Calculated properties

dissociation of adsorbed NH₃ into adsorbed NH₂ and H on Rh(111) at an EtCp precoverage of 1.9 nm⁻², 1.57 nm² cell by rev-vdW-DF2 (remark: not checked against measurements) → reaction energy (each species adsorbed separately) -0.02 eV
aqueous conversion of [Sc(H3SiO4)(OH)(H2O)4]⁺ (octahedral, singlet, ligand bound by 1 O, protonated at O ×3) to [Sc(H3SiO4)(OH)(H2O)5]⁺ (pentagonal bipyramidal, singlet, ligand bound by 1 O, protonated at O ×3), balanced by liquid water; ligand, in any protonation state: silicate by ωB97M-V/SMD//B3LYP-D4 with no outer waters (remark: not checked against measurements; a structure keeps a stray imaginary mode) → standard Gibbs energy change at 25 °C 16.4 kJ/mol
amorphous Ga-Zn-O with Ga:Zn = 1:2, O atom (bonded to 1 Ga and 3 Zn; 3.81 Å from the defect) at interstitial H (charge +1; as a hydroxyl; nearest metals Ga at 2.5 Å, Zn at 2.5 Å, Zn at 2.8 Å, Ga at 3.0 Å and Zn at 3.3 Å) by HSE06 on r²SCAN geometries (remark: such values missed their lab check; a learned potential made the glass; includes a lasting rearrangement of the glass) → quadrupole coupling C_Q of ¹⁷O 3.44 MHz
a-In–Ga–Zn–O with cation ratio In:Ga:Zn = 10:1:1, O atom (bonded to 2 Ga and 1 Zn at 1.86 to 1.97 Å), defect-free, quenched sample 6 by LAK on r²SCAN geometries (remark: such values missed their lab check; a learned potential made the glass) → quadrupole coupling C_Q of ¹⁷O 4.32 MHz
Si-Si bond cleavage in Si(SiH₃)₂(OH)-SiH₃ (a cluster model of silicon) by OH⁻ in aqueous solution, no further explicit waters, etchant at 1 mol/L, associative path by DLPNO-CCSD(T)/CBS//B3LYP-D4 plus ωB97M-V/SMD solvation (remark: this method missed its lab check; with so few waters the barrier may be far off) → Gibbs energy barrier at 25 °C (largest rise from the reactants or any minimum reached first) 66.3 kJ/mol, log10 of the Eyring rate per bond in s⁻¹ (25 °C, 1 mol/L of etchant) 1.2
gaseous RuCp, name: (cyclopentadienyl)ruthenium by binary-encounter-Bethe (BEB) theory on G0W0 levels//ωB97X-D3(BJ) (remark: not checked against measurements) → peak total electron-impact ionization cross section 21.7 Å², electron energy at the peak of the ionization cross section 67 eV
AlH(N(CH3)2) adsorbed on Al-terminated D023-ZrAl3(110) by rev-vdW-DF2 (remark: this method missed its lab check) → formation energy (against Al(s), CH4(g), NH3(g) and H2(g)) 0.26 eV
isolated slab with 6 metal-atom layers built from bulk ferroelectric Pca21 Hf₀.₅Zr₀.₅O₂ in the (111) orientation, polar axis c, Hf and Zr in alternate planes, with 1 × (OH⁻ added on the positive face and H⁺ added on the negative face), doped with 1 Si for Hf per 45 Å² cell, dopants in the outermost cation layer at the polarization's negative face by LDA on r²SCAN+rVV10 geometries (remark: not checked against measurements; includes a lasting rearrangement of the host; sensitive to the arrangement of H) → change on doping in the vacuum-level step (polarization's positive face minus polarization's negative face) -0.88 eV
beta-Si₃N₄, O incorporated on the N sublattice paired with a vacant N site (O_N–Va_N), on the N site with 3 Si neighbours at a mean 1.73 Å and the N site with 3 Si neighbours at a mean 1.74 Å, net spin 0 μB at charge 0 and 1 μB at charge -1, in a metastable form at charge 0 by DD-r²SCAN (remark: such values missed their lab check) → emission width at 0 K (electron capture at charge 0) 0.59 eV, emission width at 0 K (hole capture at charge -1) 0.51 eV
GaN(10-10), with one F on each top Ga and one H on each top N, after adsorbing 1.0 HF per nm², 0.99 nm² cell by HSE06//r²SCAN+rVV10 → highest occupied level of the slab's upper half (relative to vacuum) -8.75 eV, lowest unoccupied level of the slab's upper half (relative to vacuum) -4.90 eV
aqueous cleavage of the Sn-O bond of Sn(OH)3-OSn(OH)2CH3 (a cluster model of a tin-oxo resist) by HF with H3O⁺, 3 further explicit waters, etchant at 1 mol/L, its parts already together, an alternative to the lowest path found, a path on which the metal first binds the new group by ωB97M-V/C-PCM//B3LYP-D4 (remark: this method missed its lab check; the metal has fewer neighbors than in many solids, so may react far more easily than its film; the metal may hold too few waters; ωB97M-V's barriers on metals are below measured ones; forms with a further bridge, which can be much lower, were left out) → Gibbs energy barrier at 25 °C (largest rise from the reactants or any minimum reached first) 53.9 kJ/mol
TaSi₂ (space group P6₂22, no. 180), Cr diffusion via vacancies, on Ta's site, paired with a vacancy of Ta by optB86b-vdW on r²SCAN geometries (remark: not checked against measurements; an upper bound; a lower path may be missing; activation energies built on it missed their lab check) → migration barrier (along [010]) 5.76 eV, upper bound on the migration barrier (in all three dimensions) 5.76 eV, top of the highest hop in which the guest moves (above the lowest guest-vacancy pair) 5.76 eV
hexagonal GeO₂, Be incorporated on the Ge sublattice (Be_Ge) by r²SCAN with HSE06 band edges + a polaron self-interaction correction (remark: such peaks were too low in GaN) → emission peak if radiative (electron capture at charge -1) 0.78 eV
V2N (space group P-31m), Ir on N's site, the lowest of the inequivalent sites by DFT (r2SCAN) (remark: not checked against measurements) → solution energy (against bulk Ir and N2) 6.31 eV
Ni₃Si (space group Pm3̄m, no. 221), Ti solute, rich limits set by the pure elements or spontaneous vacancies, ignoring other compounds by DFT (r2SCAN) (remark: not checked against measurements) → equilibrium activation energy of diffusion as an interstitial, from its most stable site (Ni-rich) 6.31 eV, equilibrium activation energy of diffusion as an interstitial, from its most stable site (Si-rich) 5.38 eV
zircon-type HfSiO₄, Mn incorporated on the Hf sublattice (Mn_Hf), net spin 4 μB at charge -1 and 5 μB at charge -2 by HISS (remark: such barriers missed their lab check, and real ones can be far lower) → classical capture barrier from the configuration-coordinate curves (electron capture at charge -1) 1.79 eV, Marcus capture barrier (electron capture at charge -1) 2.04 eV, classical capture barrier from the configuration-coordinate curves (hole capture at charge -2) 1.24 eV, Marcus capture barrier (hole capture at charge -2) 0.60 eV